LiYMg2S4 (P2/m) by r2SCAN => electron effective mass along the b axis 0.34 m0, effective mass of electrons in the [101] direction 0.39 m0, effective mass of electrons in the [10$\bar{1}$] direction 5.2 m0